crystal & symmetry & system & theory & remark & result \\
\hline
O3PbZr & Pbam & Ag incorporated on the Zr sublattice (Ag_Zr) & HSE06 & - & distance from the Ag atom to its nearest neighbour, O (charge -2) 2.14 Å; displacement of the Ag atom from the lattice site (charge -2) 0.07 Å; distance from the Ag atom to its nearest neighbour, O (charge -3) 2.20 Å; displacement of the Ag atom from the lattice site (charge -3) 0.64 Å \\
MgO2Zn & Pmc21 & Ag incorporated on the Zn sublattice (Ag_Zn), an ordered alloy & r2SCAN & - & distance from the Ag atom to its nearest neighbour, O (charge +1) 2.12 Å; displacement of the Ag atom from the lattice site (charge +1) 0.12 Å; distance from the Ag atom to its nearest neighbour, O (charge 0) 2.16 Å; displacement of the Ag atom from the lattice site (charge 0) 0.09 Å; distance from the Ag atom to its nearest neighbour, O (charge -1) 2.28 Å; displacement of the Ag atom from the lattice site (charge -1) 0.03 Å \\
tetragonal BaO3Ti & P4mm & Ag incorporated on the Ti sublattice (Ag_Ti) & r2SCAN & the perfect host is probably unstable at 0 K & distance from the Ag atom to its nearest neighbour, O (charge +1) 2.02 Å; displacement of the Ag atom from the lattice site (charge +1) 0.14 Å; distance from the Ag atom to its nearest neighbour, O (charge 0) 2.01 Å; displacement of the Ag atom from the lattice site (charge 0) 0.10 Å; distance from the Ag atom to its nearest neighbour, O (charge -2) 2.13 Å; displacement of the Ag atom from the lattice site (charge -2) 0.10 Å \\
O4SiZr & I41/amd & Ag in an interstitial position (Ag_i) & HSE06 & - & distance from the Ag atom to its nearest neighbour, O (charge +3) 1.92 Å; distance from the Ag atom to its nearest neighbour, O (charge +2) 2.01 Å; distance from the Ag atom to its nearest neighbour, O (charge +1) 2.13 Å; distance from the Ag atom to its nearest neighbour, O (charge -1) 2.24 Å \\